Calculated properties

Compound & Case & Functional & Result \\
\hline
Co(CO)(NO) adsorbed on the (111) facet of CoSi2 with Si as the terminating layer & - & rev-vdW-DF2 & shortest Co–Si bond length between adsorbate and surface 2.23 angstrom; shortest adsorbate-surface Co-Co bond length 2.46 angstrom; shortest N–Si bond length between adsorbate and surface 1.79 angstrom; shortest N–Co bond length between adsorbate and surface 1.87 angstrom; shortest O–Si bond length between adsorbate and surface 1.81 angstrom; internal Co-C bond length of the adsorbate 1.75 angstrom \\
CoCl_ad on the mixed Co–Si termination of CoSi(100) already covered by Si adatoms at an areal density of 15.4 nm⁻² & in-plane cell area 1.17 nm² & rev-vdW-DF2 & shortest Co–Si bond length between adsorbate and surface 2.21 angstrom; shortest adsorbate-surface Co-Co bond length 2.60 angstrom; shortest Cl–Si bond length between adsorbate and surface 2.47 angstrom; internal Co-Cl bond length of the adsorbate 2.28 angstrom \\